compound  space group  system  functional  result  expt.
TiZr2HfN4  P-6m2, No. 187  -  r2SCAN  near-Fermi-level density of states (DOS, window half-width ≈ 0.2 eV) 0.289 states/eV per atom  -
trigonal BaSi2  P-3m1  +1.5% biaxial strain in the (0001) plane  r2SCAN  lattice parameter a 4.117 Å; lattice constant c 5.321 Å; crystal density 4.113 g/cm^3; average nearest-neighbour interatomic distance 2.755 Å; d_min(Ba–first shell) 3.325 Å; maximum first-shell bond length around barium 3.325 Å  BaSi2 (high-pressure form, EuGe2 type, P-3m1): a = 4.047, c = 5.33 Å (X-ray diffraction), density 4.26 g/cm³